First-principles data

| compound | system | theory | remark | result |
|---|---|---|---|---|
| Ir(111)-(2×2) with 0.25 ML of O in fcc sites | C atom (bonded to 3 F and C) of intact adsorbed CF3COOH, adsorbed at an areal density of 0.98/nm² | PBEsol ΔSCF on r²SCAN+rVV10 geometries | its lab check passed, but had no case like this; at best metastable, as a reacted form is lower; a bond of the surface opens | C 1s core-electron binding energy (CEBE) from E_F on a scale anchored to one measured line 290.97 eV |
| N on O's site in amorphous InGaZnO4 of low density (5.24 g/cm³) | at an O site originally bonded to Ga at 1.82 Å, In at 2.15 Å, In at 2.19 Å, Fermi level at the conduction band minimum, against ½N2 and ½O2 | DD-PBE0 | a learned potential made the glass; not checked against measurements, and a related check on crystals missed; a single hole may be bound too weakly; one site in one model | formation energy of the defect in the 0 charge state 4.82 eV |
| CH3CH2C(O)CHCHCCH on Mo(110) | - | detailed balance with unit sticking on rev-vdW-DF2 | this method missed its lab check on binding energies | common logarithm of the desorption rate coefficient k_des in s⁻¹ at 200 °C -45.5; common logarithm of the desorption rate coefficient k_des in s⁻¹ at 300 °C -33.9; common logarithm of the desorption rate coefficient k_des in s⁻¹ at 400 °C -25.8 |
| dissociation of adsorbed CH2CHCHCH2O into adsorbed CH2CHCHCHO and H on Rh(111) | - | optB88-vdW//rev-vdW-DF2 | not checked against measurements | ΔE of reaction with adsorbates at infinite separation -0.49 eV |
| a-SiO2 surface, OH coverage 4.1 nm⁻² | etch step (*O)3Si(OH) + HF(g) → (*O)3SiF + H2O(g) (HF replacing OH, with a neighbouring group of the surface as the proton's relay), Si site with initial Si–O bond lengths of 1.59, 1.61, 1.64 and 1.65 Å, cell area 1.45 nm² | RPBE//r²SCAN+rVV10 | not checked against measurements; one patch of a glass that a learned potential made; one site of one small amorphous model; the surface is metastable, as it has a lower form | adsorption energy before reaction (negative if bound) -0.46 eV; net reaction energy including product desorption, relative to the separated reactants -0.38 eV; E(adsorbed products) − E(separated reactants) -0.24 eV; energy to desorb the gaseous product -0.14 eV |
| Cu(100) with a terrace H density of 1.0 per nm² | etch step *Cu + *H → CuH(g) (the Cu is an adatom, and takes H from the terrace), 1.01 nm² slab cell | r²SCAN+rVV10 | - | r(Cu-H) at the TS, bond formed 2.18 Å; r‡(Cu-H), shorter of two cleaved bonds 1.73 Å; Cu–H distance at the saddle point, longer of two bonds broken by the reaction 2.31 Å; lower limit of the imaginary vibrational frequency at the transition state 513 1/cm |
| fluorinated m-HfO2(-111) with 18.3 F/nm² | reaction Hf(HCOO)4* → Hf vacancy + Hf(HCOO)4(g) at a top Hf atom (originally bonded to already come out onto the surface, 6.3 Å from its site, and has 6 F), restructured surface, 1.31 nm² supercell | rev-vdW-DF2//r²SCAN+rVV10 | not checked against measurements; the surface has many rebuilt forms, and lower ones may exist; the surface is metastable, as it has a lower form | energy change on desorption of the etch product 3.69 eV |
| the Σ3 (44-5)/(-2-27)[1-10] asymmetric tilt grain boundary in CsCl-type NiAl | - | RPBE | not checked against measurements | interfacial work of separation 3.46 J/m2 |
| diamond(111), with one H on each top C atom | etch step (*C)3CH + H2O(g) → (*C)3C(OH) + H2(g) (H2O replacing H), 0.88 nm² slab cell | r²SCAN+rVV10 | - | ZPE(TS) − ZPE(adsorbed state) -0.30 eV; ΔZPE of the transition state relative to the separated reactants -0.27 eV; zero-point vibrational energy correction to the adsorption energy before reaction 0.02 eV; difference in zero-point vibrational energy between the separated products and the separated reactants -0.22 eV |
| amorphous In-Ga-Zn-O (In:Ga:Zn = 3:1:1) | In atom (bonded to 5 O; 3.99 Å from the defect) at interstitial H (charge -1; as a hydroxyl; nearest metals Zn at 2.5 Å, Ga at 2.5 Å, Zn at 2.5 Å, In at 2.6 Å and In at 2.8 Å) | r2SCAN | not checked against measurements; a learned potential made the glass; it may ionize in a larger cell; metals trap two of the electrons, and in HSE06 such forms are almost never as stable as charge +1; includes a lasting rearrangement of the glass; without the cell's charged background, about 0.2 eV higher per unit of positive charge; with the core hole its sign may differ | initial-state ΔBE(In 1s) vs. the In mean in the defect-free film 0.18 eV; initial-state contribution to the In 1s binding energy shift, referenced to the same atom with no defect present 0.10 eV |
| [Ru(H2O)6]³⁺(aq) | octahedral, spin multiplicity 2 | ωB97M-V/SMD//B3LYP-D4 with 12 explicit outer waters | - | mean total outer-water charge ⟨Q_IAO⟩ 1.00 e |
| Al(CH3)2Cl2* → Al(CH3)Cl2* + CH3* on Al/Co-terminated CoAl(110) | - | harmonic transition-state theory on r²SCAN+rVV10//rev-vdW-DF2 | the same calculation in rev-vdW-DF2 missed its lab check on barriers; a bond is so stretched that an adsorbate may be little more than its pieces; a pose with a barely broken bond is lower; the barrier may be too low, as DFT didn't follow the whole path; no saddle, as the path falls straight to the products; the slab's lower magnetic state isn't used | log10 k_f(200 °C) in s⁻¹ 11.1; log10 k_f(300 °C) in s⁻¹ 11.1; log10 k_f(400 °C) in s⁻¹ 11.1 |
| near-interface N dangling bond with three Ga back bonds for Si3N4 on polar-oriented Al0.25Ga0.75N | 0.9 Å into the Al0.25Ga0.75N from interface 2, the N face, (000-1), of Al0.25Ga0.75N against Si3N4, total charge 0, reaction: N-H + H′2 → N-H′ + HH′ | r²SCAN+rVV10 | one path at one site in one model; an end point may not be fully relaxed; more than one step, with one saddle converged; the path dips below its end; not checked against measurements | back-reaction barrier, E_b,rev 0.86 eV |
| anatase TiO2 co-doped with 1 Al and 1 V on Ti sites per 8 formula units | lowest-energy configuration found, zero stress, space group P2, axes of the ideal anatase cell with a ≤ b | r²SCAN+rVV10 | not checked against measurements | lattice parameter a 3.742 Å; b lattice parameter 3.742 Å; length of lattice vector c 9.456 Å; V/f.u. 33.09 Å³; max(abs(α − 90°), abs(β − 90°), abs(γ − 90°)) 0.3 deg |
| 1,3-dimethylimidazol-2-ylidene adsorbed on bare Ru(0001) | undissociated, 0.99 molecules/nm² | r²SCAN+rVV10 | - | closest bonding distance of adsorbate C to surface Ru 2.12 Å; closest bonding distance of adsorbate N to surface Ru 2.07 Å; largest C-N bond length change, adsorbed minus free molecule 0.093 Å; largest C-C bond length change upon adsorption 0.077 Å |
| isolated system of one neutral calcium atom and one neutral tungsten atom | zero of energy at infinitely separated atoms, lowest electronic state obtained | scalar-relativistic ωB97M-V | not checked against measurements; lacks spin-orbit coupling, which matters here | V(r = 1 Å) 141.4 eV; V(r = 1.1 Å) 90.51 eV; V(r = 1.2 Å) 59.10 eV; V(r = 1.3 Å) 38.40 eV; V(r = 1.4 Å) 24.58 eV; V(r = 1.5 Å) 15.59 eV |